First-principles data

r²SCAN gives an O atom (bonded to 2 Ga and 3 Zn; to 2 Ga and 2 Zn without the defect; 3.16 Å from the defect) at an O vacancy holding one H (charge -1; as H on metal; the missing O was bonded to 1 In and 3 Zn; nearest metals In at 1.4 Å, Zn at 2.2 Å, Zn at 2.4 Å, Zn at 3.0 Å and In at 3.2 Å) in glassy InGaZnO₄ (remark: such values missed their lab check; a learned potential made the glass; metals trap two of the electrons, and in HSE06 such forms are almost never as stable as charge +1; includes a lasting rearrangement of the glass) a C_Q(¹⁷O) of -2.09 MHz and an EFG asymmetry parameter η of 0.47.